DFT results

| compound | space group | system | functional | surface energy [J/m2] |
|---|---|---|---|---|
| rhombohedral Sr3LaTiNb3O12 | R-3m, no. 166 | (13-41) slab | DFT (r2SCAN) | 1.31 |
| monoclinic CaFeSbO5 | C2/c, no. 15 | (20-1) slab | r2SCAN+U | 1.32 |
| monoclinic SmAcBe2O5 | Cc, no. 9 | (010) slab | DFT (r2SCAN) | 1.68 |
| monoclinic Ag2SiTe3 | Cc, no. 9 | (11-1) slab | r2SCAN+rVV10 | 0.40 |